First-principles data

Within DFT (LDA), Al2BN3 (Amm2) (remark: doubtful: it includes the strain energy of another functional's geometry) is found to have a mixing enthalpy with respect to P-6m2 BN and P-6m2 AlN of 115.2 meV per atom.